Computed values

DFT-LDA run on 2H-molybdenum(IV) telluride in No. 194, two-dimensional (2D) nanosheet, number of layers: 1 finished: hole mass (harmonic mean over directions) = 0.692 m_e